Calculated properties

We ran transition-state theory on r2SCAN+rVV10 on the reaction O-H* + Hf(OtBu)4 → O-Hf(OtBu)3* + tBuOH (Hf(OtBu)4 = tetrakis(tert-butoxo)hafnium) at a full inhibitor layer of bis(dimethylamino)dimethylsilane (bound by SiMe2(NMe2)2 + H* → SiC4H12N* + C2H7N; 2.1 per nm²) on amorphous SiO₂ with 4.1×10¹⁴ OH/cm² (in-plane cell area 1.45 nm², pressure of the gas 10 Pa) (remark: not checked against measurements; crowded by its periodic images; one patch of a glass that a learned potential made; the slab has a lower form; with estimated vibrations) and found that its Arrhenius activation energy for reaction from the adsorbed state (250 °C) is 1.54 eV, its log10(A / s⁻¹) for the reaction from the adsorbed state at 250 °C is 10.8 and its log10 of the rate constant from the adsorbed state in s⁻¹ at 250 °C is -4.0.